First-principles data

According to perturbation theory (r2SCAN), Tl2InGaTe4 (space group No. 121) (temperature: 600, bands: hse06, carriers: electrons, doping: 19) has an ion-clamped dielectric constant passed to AMSET of 11.4. According to perturbation theory (r2SCAN), CdGa4Sb4Se (space group R3m) has an ion-clamped dielectric constant passed to AMSET of 13.2.